First-principles data

| formula | symmetry | method | remark | mixing energy relative to Rb2Ag2TiSe4 and Rb2Na2TiSe4 in the C222 structure [meV/atom] |
|---|---|---|---|---|
| AgNaRb2Se4Ti | #21 | LDA | doubtful: the cell and its end members may not have kept one structure | -8.235 |